DFT (r2SCAN) predicts that BBeNZr2 [#160] has a net spin moment of 0.00 Bohr magnetons per atom.